{"formula": "iridium monosilicide", "sg": "Pnma", "case": "MnP prototype, b < a < c setting, [010] tensile loading, other stresses relaxed to zero", "xc": "r²SCAN", "lateral strain in the [100] direction at 15% elongation [%]": -2.8}
{"formula": "(110)-oriented germanium with hydrogen surface termination outside the reaction site", "case": "band of the bend of GeH bonded to three Ge (2 modes per cell) beside the reacting site before the step SiH2Cl2(g) → SiHCl2* + H* (at two bonded surface atoms (bare Ge and bare Ge)), A_cell = 1.4 nm²", "xc": "rev-vdW-DF2", "remark": "not checked against measurements", "IR band intensity per simulation cell (electric field along the surface normal) [km/mol]": 1.6}
{"formula": "disilicon dinitride oxide", "sg": "Cmc21", "case": "complex formed by nitrogen-site carbon and a nitrogen-on-oxygen antisite, charge +1, spin 1/2, about C1 symmetry, nucleus: Si with 1 O at 1.61 Å, 2 N at 1.72 to 1.73 Å and 1 C at 1.89 Å, 2.93 Å from the atom with the most spin", "xc": "DD-PBE0 on HSE06 geometries", "remark": "the isotropic part lacks core polarization", "isotropic part of the ²⁹Si hyperfine tensor [MHz]": -38.7, "axial spin-dipolar term b of the ²⁹Si A-tensor (A∥ = a_iso + 2b) [MHz]": -5.94}
{"formula": "monoclinic ZrO2", "sg": "P21/c", "case": "Pb on Zr's site, charge -1, spin 1/2, about C1 symmetry, nucleus: O with 3 Zr at 2.13 to 2.23 Å and 1 Pb at 2.38 Å, 2.38 Å from the atom with the most spin", "xc": "r2SCAN on HSE06 geometries", "remark": "this charge is never the stable one; in a test radical the isotropic part was over 25% off the all-electron value", "isotropic hyperfine parameter a for ¹⁷O [MHz]": -33.3, "anisotropic part b of the ¹⁷O hyperfine interaction (A∥ = a_iso + 2b) [MHz]": -10.5}
{"formula": "beta-gallium oxide", "case": "complex formed by oxygen-site carbon and gallium-site zinc, charge 0, spin 1/2, on the Ga site with 4 O at a mean 1.84 Å and the O site with 3 Ga at a mean 1.87 Å, about C1 symmetry, nucleus: Ga with 4 O at 1.80 to 2.00 Å, 2.8 Å from the atom with the most spin", "xc": "HSE06", "remark": "the isotropic part lacks core polarization", "Fermi contact term for ⁶⁹Ga [MHz]": 79.8, "⁶⁹Ga anisotropic hyperfine parameter b (A∥ = a + 2b) [MHz]": 6.04}
{"formula": "amorphous In-Zn oxide (In:Zn = 1:3)", "case": "Zn atom (bonded to 4 O at 2.01 to 2.06 Å), defect-free, quenched sample 5", "xc": "HSE06 on r2SCAN geometries", "remark": "such values missed their lab check; a learned potential made the glass", "⁶⁷Zn quadrupole coupling constant (C_Q) [MHz]": 17.5}
{"formula": "tungsten trioxide", "sg": "P21/c", "case": "oxygen-site nitrogen, 4e Wyckoff site, 2 W neighbours, mean distance 1.97 Å", "xc": "HSE06", "remark": "the carriers may be the host's own; a charge may not be stable; the host's gap is unsure; not checked against measurements", "(5+/6+) defect level above the top of the valence band [eV]": 0.34, "(5+/6+) defect level below the bottom of the conduction band [eV]": 2.83}
{"formula": "cassiterite (tin dioxide)", "case": "tin-site silver, charge -1, spin 1, about D2h symmetry, nucleus: Sn with 6 O at 2.06 to 2.07 Å, 5.86 Å from the atom with the most spin, mean of 12 alike", "xc": "HSE06", "remark": "the isotropic part lacks core polarization", "smallest-magnitude ¹¹⁹Sn A-tensor principal component [MHz]": 3.45, "¹¹⁹Sn hyperfine A-tensor eigenvalue with the second-largest absolute value [MHz]": 3.86, "A(¹¹⁹Sn) principal value (largest in magnitude) [MHz]": 4.02}